PBEsol on HSE06 geometries predicts that the Ca–Mn complex (Ca_{Ga}–Mn_{Ga}) in GaN (charge 0, spin 3/2, about Cs symmetry, nucleus: Ga with 4 N at 1.94 to 2.03 Å, 3.15 Å from the atom with the most spin) has a ⁶⁹Ga quadrupolar coupling constant C_Q of 19.1 MHz and a net unpaired spin inside the atomic Voronoi polyhedron of 0.007 electrons.